Computed values

Within r2SCAN+rVV10, triclinic C24H22ClNO3 (P1, no. 1) is found to have an electron mass (at 14° from [011]) of 15 m_e and an electron mass (at 19° from the normal to the bc plane) of 40 m_e.
CaPa2S6 (P-31m) was studied in r2SCAN+rVV10, where its electron mass (in the ab plane) equals 8.1 m_e and its electron mass (along c) equals 25 m_e.
tetragonal NiEuSrO2Br2 (I4mm, no. 107) was studied in r2SCAN+U, where its electron mass (in the ab plane) equals 50 m_e and its electron mass (along c) equals 8.3 m_e.
Ca5Si2O8(SO4) (Pnma) was studied in DFT-r2SCAN, where its electron mass (along a) equals 0.57 m_e, its electron mass (along b) equals 0.58 m_e and its electron mass (along c) equals 0.60 m_e.